Simulation summary

compound	symmetry	case	theory	remark	result
reaction Al(N(CH3)2)3* → Al(N(CH3)2)2* + N(CH3)2* on Al/Rh-terminated RhAl(110) precovered with 12.4 F per nm²	-	1.77 nm² cell	r2SCAN+rVV10//rev-vdW-DF2	the same calculation in rev-vdW-DF2 missed its lab check on clean surfaces' barriers; the surface itself rearranges; the layer rearranges into a higher form than its reference, and a lower one may exist; an adsorbed state may be short-lived; the layer has a lower arrangement that the search missed; the layer rearranges into a lower form than its reference; may include a further rebuilding of the surface	Ea from the adsorbed reactant 0.37 eV
amorphous indium zinc oxide with an atomic In:Zn ratio of 1:1	-	In atom (neighbours O at 2.09, 2.12, 2.19, 2.19 and 2.20 Å; nearest metal Zn at 3.04 Å; 2.13 Å from the defect) at an O vacancy (charge +1; the missing O was bonded to 2 In and 2 Zn; nearest metals Zn at 1.9 Å, In at 2.0 Å, In at 2.1 Å, Zn at 2.3 Å and Zn at 3.1 Å)	r2SCAN	a learned potential made the glass; it may ionize in a larger cell; this form is never the stable one in HSE06	spin-up minus spin-down s-electron count in the atomic PAW sphere 0.013 electrons; p-orbital spin population in the atom's PAW sphere 0.015 electrons; on-site d spin population (PAW sphere) 0.010 electrons
gas-phase reaction Zr(OMe)3(OEt) → ZrH(OMe)3 + MeCHO	-	-	r2SCAN-D4//PBE0-D3(BJ)	not checked against measurements	reaction enthalpy ΔHr at T = 298 K 231.0 kJ mol⁻¹
GeO2/Ge(001) system with nitrogen incorporation	-	Ge atom (bonded to 2 N at 1.87 to 1.88 Å and 2 Ge at 2.46 to 2.57 Å; 0.8 Å into the Ge from the interface) in a stack	PBEsol ΔSCF on HSE06 geometries	atoms' shifts narrowly missed their lab check; one small model of the interface	Ge 2p chemical shift from the average binding energy in the bulk-like region of the elemental Ge 0.61 eV; initial-state Ge 2p core-level shift with respect to the average line position in the Ge interior 0.25 eV; final-state contribution to the Ge 2p core-level shift relative to the mean line inside the germanium 0.36 eV
Si2N2O	Cmc2_1	interstitial H atom, net spin 1 μB at charge 0 and 0 μB at charge -1	DD-r2SCAN + one-dimensional multiphonon theory with HSE06 coupling	one charge is never the lowest (negative U); one vibration describes it poorly; other routes probably dominate; near or past the s-wave limit, so it only shows fast capture; such values missed their lab check badly, and real capture can be far faster	hole-capture cross section of the -1 charge state at 300 K, direct multiphonon process 4.4e-18 cm²
sublimation 1/2 Cu2(C9H18N2)2(OtBu)2(s) → CuC13H27N2O(g) (C9H18N2 has SMILES CC(C)N1[C-]=[N+](C(C)C)CC1)	-	molecular crystal, space group P21/c, 2 formula units per primitive cell	r2SCAN-D4//rev-vdW-DF2	the same calculation in rev-vdW-DF2 missed its lab check on differences between like compounds	vibrationless sublimation energy Δ_subE at 0 K 138.9 kJ mol⁻¹; heat of sublimation at 298 K (approximated as static energy − 2RT) 134.0 kJ mol⁻¹
gas-phase dissociative electron attachment e⁻ + SiH3(hfac) → SiH3⁻ + hfac	-	hfac: hexafluoroacetylacetonato	PBE0-D3(BJ)//ωB97X-D3(BJ)	not checked against measurements	0 K thermochemical limit for the reaction 2.63 eV
bixbyite In2O3	-	vacancy–N defect pair (v_In–N_O), charge +4, C1 symmetry, local vibrational mode: the 4th highest of 6 found about its light atoms	r2SCAN	its lab check passed, but had no case like this; further local modes may be missing	vibrational frequency in the harmonic approximation 765 cm-1; harmonic frequency ω with nitrogen-15 substituted for the defect's nitrogen-14 atom 746 cm-1